Calculated properties

According to DFT-HSE06, Cu4Sc3Y (space group P4/mmm) has a density of states within about 0.2 eV of the Fermi energy of 0.509 states/eV per atom.
According to HISS, GaO4Zn3 (space group I-42m) has a density of states within about 0.2 eV of the Fermi energy of 0.086 states/eV per atom.
According to LDA+SOC, Co2Si (space group P-62m) has a density of states within about 0.2 eV of the Fermi energy of 1.120 states/eV per atom, a maximum site-projected spin moment of 0.864 Bohr magnetons and a largest absolute orbital contribution to an atom's magnetic moment of 0.060 Bohr magnetons.
At the PBEsol+D3(BJ) level, Se3SnTl (space group P-31m) shows a density of states within about 0.2 eV of the Fermi energy of 0.172 states/eV per atom.
According to DFT-HSE06, Mo7Ta (space group Im-3m) has a density of states within about 0.2 eV of the Fermi energy of 0.416 states/eV per atom.
According to optB88-vdW, CuRu2 (space group R32) (lattice parameters set to Ru2Pt values) has a density of states within about 0.2 eV of the Fermi energy of 1.509 states/eV per atom.
According to DFT-r2SCAN, AgGa6Pt (space group P-6m2) (remark: doubtful: it relaxed to a cell whose proportions differ from the given one's by over 8%) has a density of states within about 0.2 eV of the Fermi energy of 0.345 states/eV per atom.
At the r²SCAN+SOC level, Nb2V (space group I4/mmm) (lattice parameters set to VW2 values) shows a density of states within about 0.2 eV of the Fermi energy of 1.357 states/eV per atom and an average band velocity magnitude at EF of 4.496 10⁵ m/s.